Crystal & Case & Functional & Remark & Result \\
\hline
reaction Ru(cod)(CO)3* → Ru(CO)3* + cod* on Ru(0001) precovered with 7.5 CO per nm² & 1.59 nm² cell, cod: 1,5-cyclooctadiene & RPBE//rev-vdW-DF2 & only an estimate, as no saddle converged & apparent activation energy relative to the gas-phase reactant 3.80 eV; change in transition-state energy from the clean surface, with both energies relative to the gas 2.92 eV \\
decomposition of surface-bound AlH(CH$_3$)$_2$ to surface-bound Al(CH$_3$)$_2$ and H on Al-terminated RuAl(100) bearing an EtCp precoverage of 2.5 per nm² & 1.61 nm² surface supercell & RPBE//rev-vdW-DF2 & the layer rearranges into a higher form than its reference, and a lower one may exist; the search may have missed a lower arrangement of the layer & apparent activation energy relative to the gas-phase reactant 1.79 eV \\
the reaction HCOOH* → HCO* + OH* on Mo(110) precovered with 1.7 C6H6 per nm² & 1.75 nm² cell & rev-vdW-DF2 & this method missed its lab check on clean surfaces' barriers; any barrier to entering the layer is left out & apparent activation energy relative to the gas-phase reactant -1.53 eV \\
the reaction N2H4* → 2 NH2* on Ir(111) precovered with 1.9 (Cp) per nm² & 1.61 nm² cell & optB88-vdW//rev-vdW-DF2 & the same calculation in rev-vdW-DF2 missed its lab check on clean surfaces' barriers; the layer has a lower arrangement that the search missed; any barrier to entering the layer is left out & apparent activation energy relative to the gas-phase reactant -0.99 eV \\